Simulation summary

Ba5P4 in Pnma, +1.6% uniaxial strain along [001] / PBEsol / longest distance from Ba to its first shell of neighbours: 4.021 Å / mean transverse strain: -0.375 %
trigonal WTiSe2Te2 in No. 156 / LDA / formation energy: -0.55 eV/atom
Ta4Ru2C3N3 in P-62m, -1.5% biaxial strain in the (10-10) plane / PBE / energy relative to the unstrained cell: 10.18 meV/atom / mean in-plane stress, positive in tension: -10.56 GPa
trigonal ZrV2SSe5 in No. 156, -2.4% (0001) biaxial strain / PBE+D3(BJ) / density of states within about 0.2 eV of the Fermi level: 0.452 states/eV per atom / spin polarisation near the Fermi level: 5.02 % / largest spin moment on one atom: 0.778 μB / energy relative to the unstrained cell: 7.604 meV/atom / mean in-plane stress, positive in tension: -2.361 GPa
orthorhombic Ag6ZnSi (silver zinc silicide) in No. 25, +2.25% biaxial strain in (001), no Poisson relaxation / PET-OMat-S (machine-learned potential) / energy relative to the unstrained cell: 9.422 meV/atom / mean in-plane stress, positive in tension: 3.705 GPa
monoclinic Ag2In2SSe3 in No. 5 / PET-MAD-S 1.6 (machine-learned potential) / volume: 26.8 Å³/atom
Hf3C2N in C2/m, +1.5% biaxial strain in the (010) plane / PBE / density of states within about 0.4 eV of the Fermi level: 0.198 states/eV per atom
arsenic(III) selenide, ultrathin sheet, +0.8% equibiaxial in-plane strain / PBEsol / ionization potential: 5.26 eV